DFT results

| compound | space group | method | depth of the self-trapped hole's level [eV] | hole self-trapping energy [eV] |
|---|---|---|---|---|
| Sm₂(SeO₃)₃ | P1̄, no. 2 | r2SCAN meta-GGA | 1.97 | 0.833 |